Simulation summary

| Formula | Space group | Case | Functional | Remark | Result |
|---|---|---|---|---|---|
| CH2NH2 adsorbed on Ir(111) | - | - | rev-vdW-DF2 | this method missed its lab check | formation energy (against CH4(g), NH3(g) and H2(g)) -0.16 eV |
| hydroxylated m-HfO2(-111) with 2.3 terminal and 2.3 bridging OH plus 2.3 H2O per nm² | - | etch step *Hf + *OH + HF(g) + HF(g) → *Hf-F + HF(g) + H2O(g) (HF turning OH into H2O, with a second HF as the proton's relay), lateral cell area of 1.31 nm² | ωB97M-V//r²SCAN+rVV10 | not checked against measurements; a barrierless path may exist; a better way to the gas may need less; a higher saddle may lie on the way; a lower path may exist; the saddle covers only a later part of the step | overall barrier (largest rise from any state to a later one, desorption included) 2.05 eV |
| InGaZnO4 | P2/m | Al on Ga's site next to a vacancy of In, Ga and Zn ordered in rows, charge -3, on the In site with 6 O at 2.15 to 2.21 Å, atom: Al with 5 O at 1.78 to 2.13 Å, part of the defect | HSE06 ΔSCF on r²SCAN geometries | such values missed their lab check, which had only other elements | core-level Al 2p binding-energy shift (relative to Al on Ga's site at charge 0) -0.97 eV |
| the reaction N2H4* → NH2NH* + H* on Rh(111) precovered with 7.9 NH per nm² | - | 1.01 nm² cell | harmonic transition-state theory on rev-vdW-DF2 | this method missed its lab check on clean surfaces' barriers; the layer rearranges into a higher form than its reference, and a lower one may exist | log10 of the forward rate constant in s⁻¹ (200 °C) 2.3; log10 of the forward rate constant in s⁻¹ (300 °C) 4.2; log10 of the forward rate constant in s⁻¹ (400 °C) 5.6; log10 of the backward rate constant in s⁻¹ (300 °C, per site at unit coverages) 10.1; log10 of the reaction probability per collision from the gas (300 °C, if the layer doesn't block it) -8.4 |
| vapor-phase InCl3(PH3) splitting into neutral InCl3 and PH3 fragments | - | - | PBE0-D3(BJ)//ωB97X-D3(BJ) | not checked against measurements | bond dissociation energy at 0 K 0.74 eV |
| dissociative electron capture by gaseous SeOF3 to give SeOF2 + F⁻ | - | - | B2GP-PLYP-D3(BJ)//ωB97X-D3(BJ) | not checked against measurements | thermochemical threshold energy at 0 K -2.62 eV |
| second intermediate in the aqueous cleavage of the Si-N bond of Si(NH2)3-N(SiH3)2 (a cluster model of silicon nitride) by water (helped by H2PO4⁻) | - | 3 further explicit waters, etchant at 1 mol/L, associative path; at this point: adduct | ωB97M-V/SMD//B3LYP-D4 | - | Si-N Wiberg bond order (bond to the leaving group) 0.65; intrinsic atomic orbital charge on the central Si 1.71 e; intrinsic atomic orbital charge on the leaving N -1.33 e; Si-O Wiberg bond order (new bond) 0.58 |
| gaseous Ga(vinyl) | - | name: vinylgallium | binary-encounter-Bethe (BEB) theory on Hartree-Fock orbitals with an ωB97M-V threshold | not checked against measurements | peak total electron-impact ionization cross section 8.55 Å²; electron energy at the peak of the ionization cross section 66 eV |
| La⁺ + OH + 2e⁻ product channel in the electron ionization of gas-phase La(OH) | - | - | B2GP-PLYP-D3(BJ)//ωB97X-D3(BJ) | not checked against measurements; an atom's spin-orbit lowering may be too small | thermochemical threshold energy at 0 K 10.99 eV |
| adsorbed CH3CHCH2 on Co/Si-terminated CoSi2(110) | - | - | rev-vdW-DF2 | - | zero-point energy change on adsorption 0.05 eV; net Bader charge on the adsorbate -1.16 e; work function change on adsorption (one adsorbate per 1.21 nm²) -0.32 eV; highest harmonic wavenumber of the adsorbate 2992 cm-1 |
| aqueous cleavage of the Si-N bond of Si(OSi(OH)3)(OH)2-NHSiH3 (a cluster model of nitride with silica on it) by water | - | +3 explicit H2O, pure H2O, associative | ωB97M-V/SMD//B3LYP-D4 | this method missed its lab check | electronic energy of the reactant complex relative to the separated reactants -62.0 kJ/mol; electronic energy of the first transition state relative to the separated reactants (Si-O forms) 5.0 kJ/mol; electronic energy of the first intermediate relative to the separated reactants (adduct) -9.1 kJ/mol; electronic energy of the second transition state relative to the separated reactants (2 H transfers) 0.3 kJ/mol; electronic energy of the second intermediate relative to the separated reactants (adduct) -58.9 kJ/mol; electronic energy of the third transition state relative to the separated reactants (Si-N breaks) -47.4 kJ/mol |
| polar orthorhombic ZrO2 (S.G. 29, Pca21), 6.25% O site vacancies, uncompensated | - | Zr32O60 cell at its equilibrium lattice parameters | HSE06 on r²SCAN+rVV10 geometries | not checked against measurements | calculated band gap (counting any defect levels) 2.00 eV |
| pyrrole adsorbed on bare Mo(110) | - | molecular adsorbate, areal density 0.89 nm⁻² | rev-vdW-DF2 | the same calculation in r2SCAN+rVV10 missed its lab check | adsorption energy (negative if bound) -2.26 eV |
| T-phase (P4mm) KNbO3 (001) layer between two grounded Rh (001) contacts | - | 17 cation planes thick, ending in KO, fcc Rh strained to fit the film, abrupt single-domain model, planes counted from the interface that the polarization points away from | r²SCAN+rVV10 | not checked against measurements | density of states at the Fermi level in cation plane 7 2.2e-06 per eV per cation; density of states at the Fermi level in cation plane 8 2.2e-05 per eV per cation; density of states at the Fermi level in cation plane 9 4e-07 per eV per cation; density of states at the Fermi level in cation plane 10 3.5e-05 per eV per cation; density of states at the Fermi level in cation plane 11 1.5e-06 per eV per cation; density of states at the Fermi level in cation plane 12 0.00035 per eV per cation |
| BaAg5 | P6/mmm | - | GGA-PBEsol | not checked against measurements | squared Drude plasma energy (along a) 13.4 eV²; squared Drude plasma energy (along c) 44.8 eV² |
| isolated neutral Rb–Ir atom pair | - | lowest-lying state found, classical elastic scattering, repulsive part of the interaction, vs. relative kinetic energy | scalar-relativistic CCSD(T) | not checked against measurements | momentum-transfer cross section (at 100 eV) 4.94 Å²; momentum-transfer cross section (at 300 eV) 3.27 Å²; momentum-transfer cross section (at 1000 eV) 1.89 Å²; momentum-transfer cross section (at 3000 eV) 1.04 Å² |
| second transition state in the aqueous cleavage of the Si-O bond of Si(NH2)(OH)2-OSiH3 (a cluster model of silicon oxynitride) by water | - | 3 further explicit waters, in pure water, associative path; at this point: Si-O breaks | ωB97M-V/SMD//B3LYP-D4 | - | Si-O Wiberg bond order (bond to the leaving group) 0.11; intrinsic atomic orbital charge on the central Si 1.91 e; intrinsic atomic orbital charge on the leaving O -1.04 e |
| transition state for the gas-phase ligand-exchange reaction SiHCl3 + BH3 → SiH2Cl2 + BH2Cl | - | reaction path with spin multiplicity 1 | ωB97X-D3(BJ) | - | B-Cl distance (forming bond) 1.95 Å; B-Cl Mayer bond order (forming bond) 0.73 |
| bare Ta(110) | - | ordered monolayer of the phosphonic acid C8H19O3P (R-PO(OH)2 → RPO3H* + ½ H2, R = octyl), 5.21 molecules per nm², 2 per cell | rev-vdW-DF2 | this kind of calculation missed its lab check | monolayer thickness (from the uncoated surface's top atom to the molecules', not counting H) 12.7 Å |
| rock-salt Al0.67Sc0.33N doped with 8.33 at.% La (cation basis) | - | fully relaxed, single Al28Sc16La4N48 SQS | HSE06 on r²SCAN+rVV10 geometries | the same calculation in r2SCAN+rVV10 missed its lab check | energy relative to the wurtzite phase 233.5 meV per formula unit |
| β-trisilicon tetranitride | - | Ti-Mg pair (Ti_{Si}–Mg_{Si}), charge -2, C1 symmetry, local vibrational mode: the 3rd highest of 4, mostly of atoms other than the defect's Mg | PBEsol at r²SCAN's lattice | may lie within the host's longitudinal optical band | harmonic wavenumber 1127 cm-1 |
| isolated neutral Br–I atom pair | - | lowest-lying state found, central collision (b = 0), energy in the centre-of-mass frame | scalar-relativistic Hartree-Fock | not checked against measurements | distance of closest approach (at 1 eV) 2.096 Å; distance of closest approach (at 3 eV) 1.976 Å; distance of closest approach (at 10 eV) 1.769 Å; distance of closest approach (at 30 eV) 1.525 Å; distance of closest approach (at 100 eV) 1.218 Å; distance of closest approach (at 300 eV) 0.940 Å |
| Cl-covered Si(001)-2×1 | - | reaction Ge2H6(g) + Cl* → GeH3* + GeH3Cl(g) (exchange with a surface group; the two bonds swap partners) at a surface Ge atom next to Ge, 2.36 nm² cell | r²SCAN+rVV10 | not checked against measurements; includes a rearrangement after desorption | desorption energy of the gaseous product -0.08 eV |
| loss of one Cl atom from adsorbed AlCl4 to the Al/Co-terminated CoAl(110) surface, leaving AlCl3* and Cl* | - | - | harmonic transition-state theory on r²SCAN+rVV10//rev-vdW-DF2 | the same calculation in rev-vdW-DF2 missed its lab check on barriers; the barrier may be too low, as DFT didn't follow the whole path; the slab's lower magnetic state isn't used | log10 of the backward rate constant in s⁻¹ (300 °C, per site at unit coverages) 11.3 |
| isolated Ti atom on suspended graphene with a 555-777 reconstructed double vacancy | - | - | rev-vdW-DF2 on r²SCAN+rVV10 geometries | the same calculation in r2SCAN+rVV10 missed its lab check | binding energy (at its deepest site, against the free atom, positive if bound) 3.78 eV; energy relative to the free atom (at the transition state for passing through) -0.13 eV; energy relative to an adatom on the pristine sheet (at its deepest site) -2.01 eV; energy relative to an adatom on the pristine sheet (at the transition state for passing through) 1.64 eV |
| 4H-SiC | P63mc | Ca on Si's site, in its lowest form at each charge | DD-r²SCAN | not checked against measurements | transition level above valence band (-1/-2) 1.77 eV; pressure coefficient of the transition level's height above the valence band (-1/-2) 7 meV/GPa; pressure coefficient of the transition level's depth below the conduction band (-1/-2) -4 meV/GPa |
| bare alpha-Al2O3 (0001) | - | surface O atom (bonded to 3 Al, and to Si of the adsorbate; 0.2 Å below the adsorbate-free surface's top heavy atom) beside reacted SiH2Cl2 (split into SiH2 (on O) and 2 × Cl (on Al)), at a coverage of 0.73/nm² | PBEsol ΔSCF on r²SCAN+rVV10 geometries | its lab check passed, but had no case like this; other products may be lower | core-level O 1s binding energy (from the vacuum level of the adsorbate-free surface, calibrated to one measured line) 536.30 eV; core-level O 1s binding-energy shift (relative to the substrate's own line) 0.84 eV |
| interstitial H near the interfaces of SiO2 on 4H-SiC(0001) and (000-1) | - | 0.3 Å into the amorphous SiO2 from interface 2, the C face, (000-1), of 4H-SiC against SiO2, bonded to 1 C + 1 Si at charge +1, bonded to 1 Si at charge -1 | TASK | one site in one model; shallow levels aren't counted; its depth differs with its charge | stable charge with the Fermi level at the VBM of 4H-SiC 1 e; stable charge with the Fermi level at the CBM of 4H-SiC -1 e |
| SiO2/Si0.5Ge0.5(001) with the substrate at its relaxed lattice constant | - | Ge atom (bonded to 1 H at 1.53 Å, 2 Si at 2.34 to 2.41 Å and 1 Ge at 2.47 Å; 0.5 Å into the Si0.5Ge0.5 from the interface) in a stack | HSE06 ΔSCF | atoms' shifts narrowly missed their lab check; one small model of the interface; the alloy is an ordered stand-in | core-level Ge 2p binding-energy shift (relative to the mean line inside the Si0.5Ge0.5) 0.26 eV |
| reaction cyclo[CH2CH2CH2CH2CHCH]* → cyclo[CH2CH2CH2CHCHCH]* + H* on Si-terminated TiSi(210) (axes b < c < a) | - | - | harmonic transition-state theory on RPBE//rev-vdW-DF2 | - | log10 of the forward rate constant in s⁻¹ (200 °C) 1.5; log10 of the forward rate constant in s⁻¹ (300 °C) 3.3; log10 of the forward rate constant in s⁻¹ (400 °C) 4.6; log10 of the backward rate constant in s⁻¹ (300 °C, per site at unit coverages) 9.2; log10 of the reaction probability per collision from the gas (300 °C) -14.2 |
| polar o-phase (Pca21) ZrO2 (001) film with 6 layers of metal ions and vacuum on both sides | - | 3 H2O added per 27 Å² cell on each of the two surfaces, polar c axis, (+) and (−) faces those of the as-cut slab | r²SCAN+rVV10 | not checked against measurements; the film left that phase as it relaxed, and what it became depends on the search | mean cation Bader charge in cation layer 1 (counted from the polarization's positive face) 2.70 e; mean cation Bader charge in cation layer 2 (counted from the polarization's positive face) 2.68 e; mean cation Bader charge in cation layer 3 (counted from the polarization's positive face) 2.68 e; mean cation Bader charge in cation layer 4 (counted from the polarization's positive face) 2.68 e; mean cation Bader charge in cation layer 5 (counted from the polarization's positive face) 2.68 e; mean cation Bader charge in cation layer 6 (counted from the polarization's positive face) 2.70 e |
| reaction Ru(Me-amd)(CO)* → Ru(CO)* + Me-amd* on Ru(10-11) | - | Me-amd: N,N'-dimethylacetamidinate | harmonic transition-state theory on rev-vdW-DF2 | this method missed its lab check on barriers | log10 of the backward rate constant in s⁻¹ (300 °C, per site at unit coverages) 7.1 |